Computed values

ordinary Si–O bond in the vicinity of the interface of amorphous SiO2 on amorphous InGaZnO4, 0.1 Å into the amorphous InGaZnO4 from interface 2, total charge 0, reaction: Si-O + H2O → Si-OH + H-O
functional: r2SCAN + transition-state theory with a kT/h prefactor
remark: one path at one site in one model; not checked against measurements
log10 of the zero-point-energy-corrected forward reaction frequency in Hz (s⁻¹) at 125 °C: -5.8
log10 of the zero-point-energy-corrected forward reaction frequency in Hz (s⁻¹) at 400 °C: 2.1

Si dangling bond backed by two O and one Si near the SiO2/Si(001) interface (model 2), 0.9 Å into the amorphous SiO2 from interface 1, total charge 0, reaction: Si-H → H in one of that atom's back bonds
functional: HISS + transition-state theory with a kT/h prefactor
remark: one path at one site in one model; the bonds that change differ from those named; a lower spin state wasn't relaxed; the same calculation in HSE06 missed its lab check
log10 of the zero-point-energy-corrected forward reaction frequency in Hz (s⁻¹) at 125 °C: -20.4
log10 of the zero-point-energy-corrected forward reaction frequency in Hz (s⁻¹) at 400 °C: -6.6
log10 of the ZPE-corrected reverse rate constant in s⁻¹ at 125 °C: -4.7
log10 of the ZPE-corrected reverse rate constant in s⁻¹ at 400 °C: 2.8

an O vacancy near the interface of amorphous Al2O3 on amorphous InGaZn4O7, 0.1 Å into the amorphous Al2O3 from interface 1, total charge +1, reaction: H in the O vacancy → the vacancy + H on a nearby anion
functional: r2SCAN + transition-state theory with a kT/h prefactor
remark: one path at one site in one model; not checked against measurements
log10 of the zero-point-energy-corrected forward reaction frequency in Hz (s⁻¹) at 125 °C: -5.2
log10 of the zero-point-energy-corrected forward reaction frequency in Hz (s⁻¹) at 400 °C: 2.4
log10 of the ZPE-corrected reverse rate constant in s⁻¹ at 125 °C: 3.3
log10 of the ZPE-corrected reverse rate constant in s⁻¹ at 400 °C: 7.5

N dangling bond (backed by two Si) near the interface of Si3N4 on Si(001), 0.1 Å into the amorphous Si3N4 from interface 1, total charge +1, reaction: N-H → bare N + H in a nearby bond
functional: r2SCAN + transition-state theory with a kT/h prefactor
remark: one path at one site in one model; a carrier stays in the bands, so the reacting atoms have another charge; not checked against measurements
log10 of the zero-point-energy-corrected forward reaction frequency in Hz (s⁻¹) at 125 °C: -14.8
log10 of the zero-point-energy-corrected forward reaction frequency in Hz (s⁻¹) at 400 °C: -3.3
log10 of the ZPE-corrected reverse rate constant in s⁻¹ at 125 °C: 4.7
log10 of the ZPE-corrected reverse rate constant in s⁻¹ at 400 °C: 8.3

Si dangling bond backed by three C near the nitrided SiO2/4H-SiC interface on the polar faces, 0.7 Å into the 4H-SiC from interface 1, the Si face, (0001), of 4H-SiC against nitrided SiO2, total charge 0, reaction: Si• + H2O → Si-OH + H
functional: r2SCAN+rVV10 + transition-state theory with a kT/h prefactor
remark: one path at one site in one model; the bonds that change differ from those named; not checked against measurements
log10 of the zero-point-energy-corrected forward reaction frequency in Hz (s⁻¹) at 125 °C: 5.9
log10 of the zero-point-energy-corrected forward reaction frequency in Hz (s⁻¹) at 400 °C: 9.0
log10 of the ZPE-corrected reverse rate constant in s⁻¹ at 125 °C: 2.6
log10 of the ZPE-corrected reverse rate constant in s⁻¹ at 400 °C: 7.1

an O vacancy near the interface of amorphous HfO2 on amorphous In2O3, 0.0 Å into the amorphous HfO2 from interface 1, total charge +2, reaction: H in the O vacancy + H on a nearby anion → the vacancy + H2
functional: HSE06 + transition-state theory with a kT/h prefactor
remark: one path at one site in one model; the start differs between HSE06 and r2SCAN; not checked against measurements
log10 of the zero-point-energy-corrected forward reaction frequency in Hz (s⁻¹) at 125 °C: -0.7
log10 of the zero-point-energy-corrected forward reaction frequency in Hz (s⁻¹) at 400 °C: 5.1

an O vacancy near the interface of Hf0.5Zr0.5O2/SiO2 on Si(001), 0.1 Å into the amorphous SiO2 from interface 2, the first interface of SiO2 with Hf0.5Zr0.5O2, total charge +2, reaction: H in the O vacancy + H on a nearby anion → the vacancy + H2
functional: r2SCAN + transition-state theory with a kT/h prefactor
remark: one path at one site in one model; not checked against measurements
log10 of the zero-point-energy-corrected forward reaction frequency in Hz (s⁻¹) at 125 °C: 9.5
log10 of the zero-point-energy-corrected forward reaction frequency in Hz (s⁻¹) at 400 °C: 11.1
log10 of the ZPE-corrected reverse rate constant in s⁻¹ at 125 °C: -3.1
log10 of the ZPE-corrected reverse rate constant in s⁻¹ at 400 °C: 3.7

a regular Si-Si bond near the interface of SiO2 on Si0.75Ge0.25(001) strained to Si, 1.6 Å into the Si0.75Ge0.25 from interface 1, total charge 0, reaction: Si-Si + H2 → Si-H + H-Si
functional: r2SCAN + transition-state theory with a kT/h prefactor
remark: one path at one site in one model; the reactants have a lower arrangement; not checked against measurements
log10 of the zero-point-energy-corrected forward reaction frequency in Hz (s⁻¹) at 125 °C: -5.7
log10 of the zero-point-energy-corrected forward reaction frequency in Hz (s⁻¹) at 400 °C: 2.1